Calculations on Sc6RuSb2 in P-62m with PBE, from the Fermi surface yield a mean plasma frequency of 2.11 eV.
Calculations on Mo2BC in Cmcm with r2SCAN, from the Fermi surface yield a mean plasma frequency of 4.84 eV.
With r2SCAN, from the Fermi surface, we obtain for NaMoO3 in Pm-3m a mean plasma frequency of 5.21 eV.
Calculations on C$_3$LuNTa$_3$ in P4/nmm with a sum over the Fermi surface (r2SCAN on LDA's structure, without spin-orbit coupling) yield a mean plasma frequency of 6.10 eV, a smallest principal plasma frequency of 3.75 eV, a free-carrier plasma frequency along the direction where it is highest of 6.99 eV, a square root of the Fermi-surface average of v_F² of 8.15 10⁵ m/s, a ρ$_{0λ}$ of 11.1 10⁻¹⁶ Ω m² and a ρ$_{0λ}$ along the optimal transport axis of 8.6 10⁻¹⁶ Ω m².
Calculations on AsBiCsRh$_2$ in P4/nmm with r2SCAN, from the Fermi surface yield a mean plasma frequency of 3.01 eV.
Calculations on HfTaTe in P4/nmm with r2SCAN+rVV10, from the Fermi surface yield a mean plasma frequency of 3.10 eV.
With r2SCAN, from the Fermi surface, we obtain for B$_2$CaRh$_2$ in Fddd a mean plasma frequency of 2.36 eV.
Calculations on RhCuBe2 in P4/mmm with r2SCAN, from the Fermi surface yield a mean plasma frequency of 6.69 eV.